Simulation summary

HSEsol predicts that Ag₃Au₂(100) surface [No. 43] (9.7 Å thick layer) has a workfunction of 4.78 eV.
r²SCAN+D3(BJ) predicts that a neutral native B interstitial (Bᵢ) in Sr₂H₃B₅O₁₁ [No. 5] (supercell of 42 atoms) has a net μ_spin per cell of 1 μ_B and a maximum site-projected spin moment of 0.174 μ_B.